{"formula": "HfNbZr2Ti4As4", "sg": "Amm2", "xc": "DFT (PBEsol)", "DOS near E_F (about ±0.4 eV) [states/eV per atom]": 0.627}
{"formula": "W3MoGe2Si6", "sg": "Pm", "case": "+3% uniaxial strain along [010], other dimensions held", "xc": "AM05", "DOS near E_F (about ±0.4 eV) [states/eV per atom]": 0.164}
{"formula": "Sn13C", "sg": "I-4m2, no. 119", "xc": "r2SCAN meta-GGA", "DOS near E_F (about ±0.4 eV) [states/eV per atom]": 0.182}
{"formula": "CrPt5", "sg": "Pm, no. 6", "case": "uniaxial [010] strain of +2.4%", "xc": "DFT (PBEsol)", "DOS near E_F (about ±0.4 eV) [states/eV per atom]": 1.236, "max. atomic spin moment m_s [Bohr magnetons]": 2.529, "strain-induced change in total energy [meV atom⁻¹]": 7.152, "σ_uniaxial (tensile > 0) [GPa]": 6.400}
{"formula": "MnCr6Al6", "sg": "Immm, no. 71", "xc": "LDA (VWN)", "DOS near E_F (about ±0.4 eV) [states/eV per atom]": 0.880, "max. atomic spin moment m_s [Bohr magnetons]": 3.212}
{"formula": "Mg2ScPd9", "sg": "R-3m, no. 166", "xc": "SOGGA11", "DOS near E_F (about ±0.4 eV) [states/eV per atom]": 0.645}
{"formula": "Au8Zn2Al", "sg": "C2/m", "case": "-3% biaxial strain in the (100) plane", "xc": "DFT (PBEsol)", "DOS near E_F (about ±0.4 eV) [states/eV per atom]": 0.277, "strain-induced change in total energy [meV atom⁻¹]": 9.739, "avg. in-plane stress (+ = tension) [GPa]": -3.255}
{"formula": "Ga3PAs2", "sg": "C2/c, no. 15", "xc": "r2SCAN meta-GGA", "DOS near E_F (about ±0.4 eV) [states/eV per atom]": 0.443}